{"formula": "clean (0001) surface of Ru", "case": "reaction AlCl3 → AlCl2* + Cl* (dissociative adsorption), 1.01 nm² slab cell", "xc": "r²SCAN+rVV10", "TS bond length of the Al–Cl bond that is cleaved [angstrom]": 2.37, "minimum possible magnitude of the imaginary frequency at the saddle point [cm-1]": 42}